Al3AsSb2 [Imm2] by DFT (r2SCAN) (remark: doubtful: it includes the strain energy of another functional's geometry) => formation energy -0.36 eV/atom
Pd5PtGeSi2 [Amm2] by BLYP => formation energy -0.47 eV/atom
Ag5Al3 [C2] by PET-OMat-S (machine-learned potential) => formation energy -0.06 eV/atom
TiVO4 [I-4m2] by DFT (LDA) => formation energy -3.06 eV/atom
LiSrIn3P4 [P-43m] by MACE-MPA-0 (machine-learned potential) => formation energy -0.43 eV/atom
Ta3VS10 [Pm] by DFT (LDA) => formation energy -0.74 eV/atom
Al3As2Sb [P3m1] by DFT-PBE => formation energy -0.37 eV/atom
KCNS [Pbcm] by DFT-PBEsol => formation energy -0.43 eV/atom [experiment: formation enthalpy -203.4 kJ/mol (298 K)]
Zr2GeSi3 [C2] by DFT-PBE (remark: doubtful: it includes the strain energy of another functional's geometry) => formation energy -0.54 eV/atom
MgZn4CuO6 [P3m1] by RPBE (remark: doubtful: it includes the strain energy of another functional's geometry) => formation energy -1.41 eV/atom
SrSbFeMnO6 [R3] by DFT-PBE => formation energy -1.69 eV/atom
InGa2P3 [Cm] by DFT-PBE => formation energy -0.32 eV/atom
CuFeVO4 [C2221] by PBE+U => formation energy -1.74 eV/atom
KSr2AsI2 [P-6m2] by PET-MAD-S 1.6 (machine-learned potential) => formation energy -1.69 eV/atom
SnGe3Si8 [P3m1] by MACE-MPA-0 (machine-learned potential) => formation energy 0.06 eV/atom
Cd2OTe [P3m1] by DFT (r2SCAN) (remark: doubtful: it includes the strain energy of another functional's geometry) => formation energy -0.59 eV/atom
perovskite LaWN3 by DFT-PBEsol => formation energy -1.18 eV/atom
HfTi3Si4 [P21/m], P21/m-ordered, unlike-pair fraction 30% by RPBE (remark: doubtful: it includes the strain energy of another functional's geometry) => formation energy -0.73 eV/atom
Ti3Ir3GeSi2 [P-6] by DFT-PBE => formation energy -0.89 eV/atom
CsEuGa4H4 [P2/m] by DFT-PBEsol => formation energy -0.28 eV/atom
Hf2Ta5C7 [I4/mmm] by SevenNet-0 (machine-learned potential) => formation energy -0.76 eV/atom
NaLiB2F8 [Amm2] by DFT-PBEsol => formation energy -2.95 eV/atom
PdPt3Si4 [I4mm] by DFT-PBEsol (remark: doubtful: it includes the strain energy of another functional's geometry) => formation energy -0.63 eV/atom
CoCu2Sn [P4/mmm] by DFT-PBE => formation energy 0.08 eV/atom